Simulation summary

free-standing (010) slab of monoclinic (P21/c) Hf0.5Zr0.5O2 with 5 cation layers, Hf and Zr in alternate planes, bare / PBEsol on r²SCAN+rVV10 geometries (remark: not checked against measurements) / surface energy γ (mean of both faces) 1.40 J/m2 / ΔE_tot w.r.t. the bulk P21/c phase 465.0 meV per cation / magnitude of the vacuum potential step across the slab 0.01 eV
magnesium at the symmetric [-111] tilt boundary Σ7 (321) of bcc molybdenum, substituting for Mo, 2.69 solute atoms per nm² / PBEsol + Landauer transport (remark: the same calculation in r2SCAN missed its lab check on pure metals' clean boundaries; may not be converged) / change in specific resistance relative to the clean grain boundary 0.179 fΩ m² / specific resistance (resistance × area) 0.918 fΩ m² / average electron reflection coefficient 53.1 % / ballistic Landauer conductance per unit area 0.5785 ×10¹⁵ S/m²